DFT results

formula & symmetry & system & method & remark & result \\
\hline
cubic W (tungsten) & Pm-3n & A15 structure, in tension along [110], other stresses relaxed & DFT-PBEsol & - & true tensile stress (at 1% tensile strain) 3.13 GPa; true tensile stress (at 2.5% tensile strain) 7.60 GPa; true tensile stress (at 5% tensile strain) 14.4 GPa; true tensile stress (at 7.5% tensile strain) 20.4 GPa; true tensile stress (at 10% tensile strain) 25.5 GPa; true tensile stress (at 12.5% tensile strain) 29.6 GPa \\
hexagonal NbSi$_{2}$ (niobium disilicide) & P6$_{2}$22 & C40 structure, in tension along [0001], other stresses relaxed & DFT-PBEsol & past the first instability in r2SCAN & true tensile stress (at 17.5% tensile strain) 36.8 GPa; true tensile stress (at 20% tensile strain) 36.9 GPa; true tensile stress (at 22.5% tensile strain) 35.7 GPa \\
RuSi & Pm-3m & in uniaxial strain normal to (111), lateral lattice held & RPBE & past the first instability in r2SCAN & true tensile stress (at 63% tensile strain) 30.1 GPa; true tensile stress (at 66% tensile strain) 29.9 GPa; true tensile stress (at 69% tensile strain) 29.7 GPa \\
cubic GaN (gallium nitride) & F-43m & in tension along [111], other stresses relaxed & DFT-PBEsol & - & true tensile stress (at 13.8% tensile strain) 33.6 GPa; true tensile stress (at 15% tensile strain) 33.5 GPa; true tensile stress (at 15.6% tensile strain) 32.5 GPa; true tensile stress (at 16.2% tensile strain) 31.6 GPa; true tensile stress (at 17.5% tensile strain) 28.4 GPa \\